First-principles data

1. Ga2Al5P5As2 in No. 8, point defect Cd_Ga (next to 3 As and 1 P), 25% Cd doping: r²SCAN lattice parameter a 17.23 angstrom, unit-cell parameter b 3.893 angstrom, unit-cell edge length c 9.646 angstrom, avg. dopant–NN distance (4 neighbors) 2.573 angstrom, relative change in volume per atom 1.362 %
2. Ga3Al3PAs5 in P1, Si substituting for As (site 2 of 5), 1 in 10: r²SCAN lattice parameter a 3.973 angstrom, unit-cell parameter b 6.909 angstrom, unit-cell edge length c 10.58 angstrom, avg. dopant–NN distance (4 neighbors) 2.420 angstrom, relative change in volume per atom 0.129 %